{"formula": "PbZrO3", "sg": "P4mm", "case": "+3.6% biaxial strain in the (100) plane", "xc": "DFT (PBEsol)", "remark": "doubtful", "harmonic average of the effective mass of holes over crystal directions [mₑ]": 0.568}
{"formula": "GeN2OSi", "sg": "Cm", "case": "(001) plane strained biaxially by -1.5%", "xc": "GLLB-SC", "remark": "doubtful", "harmonic average of the effective mass of holes over crystal directions [mₑ]": 7.636}
{"formula": "ordered Sc0.875In0.125N", "sg": "C2/m", "case": "(010) plane strained biaxially by -0.5%", "xc": "r2SCAN+D3(BJ)-ATM", "harmonic average of the effective mass of holes over crystal directions [mₑ]": 0.448, "energy relative to the unstrained structure [meV per atom]": 0.874, "⟨σ∥⟩ (tension positive) [GPa]": -2.464}
{"formula": "ordered Hf0.25Ti0.75O2", "sg": "Cm", "case": "(001) plane strained biaxially by +1.2%", "xc": "DFT (PBEsol)", "harmonic average of the effective mass of holes over crystal directions [mₑ]": 1.353, "energy relative to the unstrained structure [meV per atom]": 3.210, "⟨σ∥⟩ (tension positive) [GPa]": 3.379}
{"formula": "AsLiN4NaP", "sg": "I-4", "case": "+1.5% strain along [001], no Poisson relaxation", "xc": "DFT (PBEsol)", "remark": "doubtful", "harmonic average of the effective mass of holes over crystal directions [mₑ]": 1.401}
{"formula": "W2Mo2S3Se5", "sg": "Pm", "case": "+1.2% biaxial strain in the (001) plane", "xc": "PBE+D3(BJ)", "harmonic average of the effective mass of holes over crystal directions [mₑ]": 0.779, "energy relative to the unstrained structure [meV per atom]": 4.020, "⟨σ∥⟩ (tension positive) [GPa]": 2.880}
{"formula": "O5ReSc2", "sg": "P4/n", "case": "keeping the Y2ReO5 lattice", "xc": "DFT (PBEsol)", "harmonic average of the effective mass of holes over crystal directions [mₑ]": 2.291}
{"formula": "PbTiO3", "sg": "P4mm", "xc": "PW91", "harmonic average of the effective mass of holes over crystal directions [mₑ]": 0.481}
{"formula": "CsPt2S3", "sg": "R-3m", "xc": "r2SCAN meta-GGA", "harmonic average of the effective mass of holes over crystal directions [mₑ]": 1.337}
{"formula": "Hf2S6Zr", "sg": "C2/m", "case": "(001) plane strained biaxially by -1%", "xc": "PBE+D3(BJ)", "harmonic average of the effective mass of holes over crystal directions [mₑ]": 0.626, "energy relative to the unstrained structure [meV per atom]": 2.446, "⟨σ∥⟩ (tension positive) [GPa]": -1.740}
{"formula": "Pb2ZrSnO6", "sg": "Pmm2", "xc": "revPBE", "harmonic average of the effective mass of holes over crystal directions [mₑ]": 0.651}
{"formula": "MoSeTe", "sg": "P-3m1", "xc": "rev-vdW-DF2", "harmonic average of the effective mass of holes over crystal directions [mₑ]": 1.261}
{"formula": "GeSi5N8", "sg": "Pm", "case": "+2% uniaxial strain along [010], other dimensions held", "xc": "GFN1-xTB (tight binding)", "harmonic average of the effective mass of holes over crystal directions [mₑ]": 1.819, "energy relative to the unstrained structure [meV per atom]": 5.050, "uniaxial stress (+ tensile, − compressive) [GPa]": 6.905}
{"formula": "AlAs4B3", "sg": "Imm2", "xc": "PBE+D3(BJ)", "remark": "doubtful: it relaxed to a cell whose proportions differ from the given one's by over 8%", "harmonic average of the effective mass of holes over crystal directions [mₑ]": 0.438}
{"formula": "SSeSn", "sg": "Cc", "xc": "DFT (PBE)", "harmonic average of the effective mass of holes over crystal directions [mₑ]": 0.943}
{"formula": "wurtzite GaN", "sg": "P63mc", "xc": "DFT-LDA", "harmonic average of the effective mass of holes over crystal directions [mₑ]": 0.390, "experimental value": "hole mass = 0.8 m_e (hexagonal, 300 K)"}
{"formula": "ordered LaCl1.5I1.5", "sg": "Amm2", "xc": "PBE+D3(BJ)", "remark": "doubtful", "harmonic average of the effective mass of holes over crystal directions [mₑ]": 0.820}
{"formula": "ordered Sn0.5Ge0.5S", "sg": "Pmn21", "case": "+1.8% shear, axes [001] and [100]", "xc": "DFT-LDA", "harmonic average of the effective mass of holes over crystal directions [mₑ]": 0.303}
{"formula": "ordered Cs0.5Li1.5S", "sg": "P-3m1", "case": "(0001) plane strained biaxially by +2%, remaining dimensions unchanged", "xc": "PW91", "harmonic average of the effective mass of holes over crystal directions [mₑ]": 3.023}
{"formula": "O5TaV", "sg": "P21/m", "case": "under 1.5 GPa", "xc": "DFT (PBEsol)", "harmonic average of the effective mass of holes over crystal directions [mₑ]": 2.551}
{"formula": "Cd2Te3Zn", "sg": "Cm", "xc": "mBJ", "harmonic average of the effective mass of holes over crystal directions [mₑ]": 0.322}
{"formula": "AgLaO2", "sg": "R-3m", "case": "on the lattice of KLaO2", "xc": "PBE+D3", "harmonic average of the effective mass of holes over crystal directions [mₑ]": 1.010}
{"formula": "LaS3Sc", "sg": "Pnma", "case": "(010) plane strained biaxially by -1.5%", "xc": "DFT (PBE)", "harmonic average of the effective mass of holes over crystal directions [mₑ]": 0.496}
{"formula": "HfO8TiZr2", "sg": "Immm", "case": "(001) plane strained biaxially by +1.6%, remaining dimensions unchanged", "xc": "DFT (PBEsol)", "harmonic average of the effective mass of holes over crystal directions [mₑ]": 1.982, "energy relative to the unstrained structure [meV per atom]": 10.86, "⟨σ∥⟩ (tension positive) [GPa]": 9.125}
{"formula": "Mg2GeSiO6", "sg": "Cc", "case": "+3.6% uniaxial strain along [010]", "xc": "r2SCAN meta-GGA", "remark": "doubtful", "harmonic average of the effective mass of holes over crystal directions [mₑ]": 4.128}
{"formula": "AlGa2InP4", "sg": "Pm", "case": "+2% uniaxial strain parallel to [001]", "xc": "rSCAN", "harmonic average of the effective mass of holes over crystal directions [mₑ]": 0.302, "energy relative to the unstrained structure [meV per atom]": 3.442, "uniaxial stress (+ tensile, − compressive) [GPa]": 2.569}
{"formula": "HfMg2O6Ti", "sg": "R3", "xc": "DFT (PBE)", "remark": "doubtful", "harmonic average of the effective mass of holes over crystal directions [mₑ]": 2.477}
{"formula": "ordered Zr0.25Ti0.75O2", "sg": "Cmmm", "case": "+3% shear, axes [100] and [010]", "xc": "DFT (PBE)", "harmonic average of the effective mass of holes over crystal directions [mₑ]": 2.933}
{"formula": "K2Se3Sn", "sg": "P-1", "xc": "DFT (PBE)", "harmonic average of the effective mass of holes over crystal directions [mₑ]": 0.820}
{"formula": "LaBiAl2O6", "sg": "P42/mcm", "case": "-3% biaxial strain in the (001) plane, other dimensions held", "xc": "DFT (PBEsol)", "harmonic average of the effective mass of holes over crystal directions [mₑ]": 0.588, "energy relative to the unstrained structure [meV per atom]": 31.38, "⟨σ∥⟩ (tension positive) [GPa]": -16.40}
{"formula": "Cs2HfS3", "sg": "P21/m", "case": "-1.5% uniaxial strain parallel to [001]", "xc": "GLLB-SC", "remark": "doubtful", "harmonic average of the effective mass of holes over crystal directions [mₑ]": 0.979}
{"formula": "cadmium diphosphide (CdP2)", "sg": "I4122", "xc": "DFT (PBE)", "harmonic average of the effective mass of holes over crystal directions [mₑ]": 0.544}